Calculated properties

PBEsol ΔSCF on r2SCAN geometries predicts that a Ru atom (bonded to 9 Ru at 2.59 to 2.73 Å and 2 Hf at 3.15 to 3.27 Å; 2.2 Å from the defect's centre; in the electrode's outer plane) at an O vacancy (2.2 Å into the amorphous HfO2 from the electrode's outer plane) in a stack of amorphous HfO2 between Ru(0001) electrodes (remark: atoms' shifts narrowly missed their lab check; one small model of the interface; the stack has a lower, rebuilt form; includes a wider rearrangement of the stack) has a Ru 3d core-level shift relative to the same atom in the defect-free structure of -0.32 eV, an initial-state term of ΔEB(Ru 3d) relative to the same atom in the defect-free model of -0.31 eV and a final-state term of ΔEB(Ru 3d) relative to the same atom in the defect-free model of -0.01 eV.
harmonic transition-state theory on RPBE//rev-vdW-DF2 gives the reaction Ru(EtCp)2* → Ru(EtCp)* + (EtCp)* on Ru(0001) precovered with 7.5 NH per nm² (surface cell area 1.59 nm²) (remark: a lower path, on which other bonds change too, may exist; the path may rise further; only an estimate, as no saddle converged; may be too fast, as any rise to the separated fragments isn't counted; the reactant is unbound in this method, so this means little) a base-10 logarithm of the forward reaction rate constant in s⁻¹ at 200 °C of -21.2, a base-10 logarithm of the forward reaction rate constant in s⁻¹ at 300 °C of -15.1 and a base-10 logarithm of the forward reaction rate constant in s⁻¹ at 400 °C of -10.8.
PW6B95-D3(BJ)//ωB97X-D3(BJ) predicts that the gas-phase reaction MoCl5 + cyclo[NHSiH2NHSiH2] → Mo(cyclo[NSiH2NHSiH2])Cl4 + HCl (second reactant: a molecular model of a silazane ring of two Si; surface modeled: silicon nitride) (remark: not checked against measurements; a structure keeps a stray imaginary mode) has an enthalpy change of the reaction at 298 K of -47.7 kJ/mol.
rev-vdW-DF2 predicts that the reaction Cu(acac)2* → Cu(acac)* + acac* on Al-terminated θ-CuAl2(001) precovered with 21.9 Cu per nm² (1.83 nm² cell, acac: acetylacetonate) (remark: the barrier may be far too high, as the path may not begin at the reactant's lowest pose; the surface itself rearranges; counts from the reactant's rearranged layer; the layer is metastable) has a Cu–O distance in the transition state, breaking bond of 2.56 angstrom, a rigid-slab imaginary frequency at the first-order saddle point, given as a positive number of 48 cm⁻¹, a net Bader charge of the adsorbate at the transition state of -0.95 e and a zero-point energy contribution to the forward activation barrier of 0.01 eV.
HSE06 predicts that a Li substitutional on Hf in monoclinic hafnium oxide (charge -2, spin 1/2, about C1 symmetry, nucleus: Hf with 7 O at 2.04 to 2.26 Å, 4.76 Å from the atom with the most spin) (remark: this charge is never the stable one) has a Voronoi atomic spin population ρ of 0.001 electrons and a Nd↑ − Nd↓ in the atom's PAW sphere of 0.001 electrons.
PBEsol + spin-orbit coupling + Landauer transport predicts that Sc at the Σ11 (113)[1-10] STGB in fcc Ir (dopant on Ir site, 1.17 dopant atoms/nm²) (remark: the same calculation in r2SCAN missed its lab check on pure metals' clean boundaries; may not be converged) has an excess specific resistance relative to the clean boundary of 0.088 fΩ m², an AR of 0.416 fΩ m², a mean electron reflection probability of 44.7 % and a Landauer G/A of 1.073 ×10¹⁵ S/m².
r2SCAN-D4//ωB97X-D3(BJ) gives dissociative electron capture by Mn(OAc) to form Mn + OAc⁻ in the gas phase (remark: not checked against measurements) a thermodynamic threshold energy at 0 K of 1.05 eV.
optB88-vdW//r2SCAN+rVV10 predicts that the reaction RuO4 → RuO4* (between the inhibitors) at a full inhibitor layer of benzotriazole (bound by benzotriazole → C6H4N3* + ½ H2; 4.7 per nm²), less one molecule per cell, on clean (111) facet of Cu (1.48 nm² supercell) (remark: not checked against measurements; the adsorbed precursor is ionized, so this holds only at about one per cell; the inhibitors move aside, over an unknown barrier; the top may be a constrained point on the way into the layer) has an energy barrier with respect to the adsorbed state of 0.22 eV.
r²SCAN predicts that nickel monoaluminide (NiAl) (Pm-3m, cubic) (stretched along [110], otherwise unconstrained) has a true tensile stress at 1% strain of 2.25 GPa, a true tensile stress at 2.5% strain of 5.63 GPa, a true tensile stress at 5% strain of 10.9 GPa and a true tensile stress at 7.5% strain of 15.7 GPa.
PBEsol on HSE06 geometries predicts that the complex formed by a C self-interstitial and a P substitutional on Si in 4H-silicon carbide (4H polytype, charge 0, spin 1/2, on the hexagonal site of Si, about Cs symmetry, nucleus: C with 4 Si at 1.85 to 1.91 Å, 2.67 Å from the atom with the most spin, mean of 2 alike) has an isotropic HFCC for ¹³C of 20.4 MHz, an axial component b of the carbon-13 hyperfine tensor (A∥ = a + 2b) of 2.48 MHz and a Voronoi atomic spin population ρ of 0.024 electrons.
RPBE predicts that a single Mo adatom on 2 ML pseudomorphic Nb/Mo(110) (remark: not checked against measurements; the added element's arrangement is assumed) has a lowest hopping diffusion barrier of 0.271 eV.
PBEsol (partly with r2SCAN force constants) + T-matrix and Boltzmann transport predicts that Sn on B's site in BN (F-43m) (charge +1, no free-carrier scattering, 1e20 defects/cm³) (remark: the same calculation in r2SCAN missed its lab check on dopants that give free carriers; the defect's scattering is probably a little low; from a small supercell, whose images affect the defect strongly) has a lattice thermal conductivity suppression (1 − κL/κL,0) at 300 K of 64 % and a 300 K thermal resistivity rise due to defects of 2.0 m K/kW.
r2SCAN+rVV10//rev-vdW-DF2 predicts that HCl adsorbate on Al3Ta(110), Al-terminated (remark: the same calculation in rev-vdW-DF2 missed its lab check) has a chemisorption or physisorption energy (negative if bound) of -0.27 eV.
rev-vdW-DF2 predicts that the reaction AlH(acac)* → Al(acac)* + H* on Al/Ir-terminated IrAl(110) (acac: acetylacetonate) (remark: this method missed its lab check; a bond is so stretched that an adsorbate may be little more than its pieces) has a forward barrier Ea,fwd, referenced to the adsorbed reactant of 0.18 eV.
HISS predicts that O-site vacancy in a low-density amorphous InGaZnO4 model (5.24 g/cm³) (remark: a learned potential made the glass; leaves out levels buried in the valence band) has an inter-site standard deviation of the occupied defect-state Kohn-Sham eigenvalue, charge 0 of 0.29 eV.
transition-state theory on ωB97M(2)//PBE0-D3(BJ) gives the gas-phase reaction AlH2(NEt2) → AlH2(NHEt) + C2H4 (remark: not checked against measurements) a log10 of the first-order rate coefficient at the high-pressure limit, in s⁻¹, at 200 °C of -21.4, a log10 of the first-order rate coefficient at the high-pressure limit, in s⁻¹, at 300 °C of -15.2 and a log10 of the first-order rate coefficient at the high-pressure limit, in s⁻¹, at 400 °C of -10.9.